- MoWS2Se2 [P-6m2], 1 + 1 superlattice: PET-OMAD-S+D3(BJ) (machine-learned potential) isotropic shear modulus μ (Hill approximation) 52.16 GPa, Young's modulus (Voigt–Reuss–Hill average) 128.3 GPa, C11 228.6 GPa, C12 57.38 GPa, C13 24.92 GPa, C33 103.5 GPa
- InGaPAs [Pmm2], 3 + 3 superlattice: GFN1-xTB (tight binding) isotropic shear modulus μ (Hill approximation) 25.32 GPa, Young's modulus (Voigt–Reuss–Hill average) 67.27 GPa, Poisson's ratio (Hill) 0.329, empirically predicted hardness HV 3.823 GPa, longitudinal wave velocity of the polycrystalline aggregate 4.496 km/s, vt (polycrystal) 2.272 km/s
- MgVP2 [P63/mmc]: PET-OMat-S (machine-learned potential) isotropic shear modulus μ (Hill approximation) 40.98 GPa, Young's modulus (Voigt–Reuss–Hill average) 107.8 GPa, C11 134.2 GPa, C12 67.22 GPa, C13 80.72 GPa, C33 153.4 GPa
- Ga2Al2AsP2Sb [Pm]: PET-MAD-S 1.6 (machine-learned potential) isotropic shear modulus μ (Hill approximation) 38.62 GPa, Young's modulus (Voigt–Reuss–Hill average) 97.18 GPa, highest Γ-point phonon frequency of the simulation cell 426.8 cm^-1, Poisson's ratio (Hill) 0.258, empirically predicted hardness HV 5.831 GPa, longitudinal wave velocity of the polycrystalline aggregate 5.401 km/s
- Al2SbAs [Pmm2], 3 + 3 superlattice: PET-MAD-S 1.6 (machine-learned potential) isotropic shear modulus μ (Hill approximation) 33.44 GPa, Young's modulus (Voigt–Reuss–Hill average) 84.12 GPa, Poisson's ratio (Hill) 0.258, empirically predicted hardness HV 5.049 GPa, longitudinal wave velocity of the polycrystalline aggregate 5.069 km/s, vt (polycrystal) 2.895 km/s
- V2TaTiC4 [P2/c], 2 + 2 superlattice: SevenNet-l3i5 (machine-learned potential) isotropic shear modulus μ (Hill approximation) 160.0 GPa, Young's modulus (Voigt–Reuss–Hill average) 404.8 GPa, Poisson's ratio (Hill) 0.265, longitudinal wave velocity of the polycrystalline aggregate 7.934 km/s, vt (polycrystal) 4.485 km/s, Debye temperature derived from elastic moduli 692.0 K
- ZrSnS3Te [P2], 2 + 2 superlattice: PET-OMAD-S (machine-learned potential) isotropic shear modulus μ (Hill approximation) 5.60 GPa, Young's modulus (Voigt–Reuss–Hill average) 14.18 GPa, Poisson's ratio (Hill) 0.265, longitudinal wave velocity of the polycrystalline aggregate 2.110 km/s, vt (polycrystal) 1.193 km/s, Debye temperature derived from elastic moduli 126.5 K
- In3Ga3P5As [Cm], 1 + 1 superlattice: MACE-MPA-0+D3(BJ) (machine-learned potential) isotropic shear modulus μ (Hill approximation) 33.87 GPa, Young's modulus (Voigt–Reuss–Hill average) 88.17 GPa, highest Γ-point phonon frequency of the simulation cell 357.5 cm^-1, Poisson's ratio (Hill) 0.302, empirically predicted hardness HV 5.114 GPa, longitudinal wave velocity of the polycrystalline aggregate 5.087 km/s
- Fe2Sb2PS [Pm]: PET-OMat-S (machine-learned potential) isotropic shear modulus μ (Hill approximation) 73.66 GPa, Young's modulus (Voigt–Reuss–Hill average) 180.1 GPa, highest Γ-point phonon frequency of the simulation cell 371.0 cm^-1
- HfZrCo4 [F-43m], 1 + 1 superlattice: PET-OMat-S (machine-learned potential) isotropic shear modulus μ (Hill approximation) 71.29 GPa, Young's modulus (Voigt–Reuss–Hill average) 186.9 GPa, highest Γ-point phonon frequency of the simulation cell 304.1 cm^-1, Poisson's ratio (Hill) 0.311, longitudinal wave velocity of the polycrystalline aggregate 5.020 km/s, vt (polycrystal) 2.630 km/s
- AlB2P2As [I-4m2]: SevenNet-0 (machine-learned potential) isotropic shear modulus μ (Hill approximation) 42.12 GPa, Young's modulus (Voigt–Reuss–Hill average) 111.6 GPa, C11 170.6 GPa, C12 52.55 GPa, C13 87.88 GPa, C33 160.5 GPa
- NiPtPd2Si4 [P-1], 2 + 2 superlattice: MACE-MPA-0 (machine-learned potential) isotropic shear modulus μ (Hill approximation) 63.81 GPa, Young's modulus (Voigt–Reuss–Hill average) 168.8 GPa
- Ti4AlInN2 [P-3m1], 2 + 2 superlattice: PET-MAD-S 1.6 (machine-learned potential) isotropic shear modulus μ (Hill approximation) 104.4 GPa, Young's modulus (Voigt–Reuss–Hill average) 250.3 GPa, Poisson's ratio (Hill) 0.198, longitudinal wave velocity of the polycrystalline aggregate 7.143 km/s, vt (polycrystal) 4.381 km/s, Debye temperature derived from elastic moduli 600.5 K
- LaCeCu2Sn2 [P-6m2], 2 + 2 superlattice: SevenNet-0 (machine-learned potential) isotropic shear modulus μ (Hill approximation) 21.26 GPa, Young's modulus (Voigt–Reuss–Hill average) 57.11 GPa
- cubic AlP: DFT-PBEsol isotropic shear modulus μ (Hill approximation) 45.51 GPa, Young's modulus (Voigt–Reuss–Hill average) 116.2 GPa, C11 127.8 GPa, C12 66.33 GPa, C44 59.19 GPa, Poisson's ratio (Hill) 0.277
- CuAu-ordered Ga2AsP, 1 + 1 superlattice: PET-OMat-S+D3(BJ) (machine-learned potential) isotropic shear modulus μ (Hill approximation) 44.08 GPa, Young's modulus (Voigt–Reuss–Hill average) 110.6 GPa, Poisson's ratio (Hill) 0.254, empirically predicted hardness HV 6.656 GPa, longitudinal wave velocity of the polycrystalline aggregate 5.315 km/s, vt (polycrystal) 3.051 km/s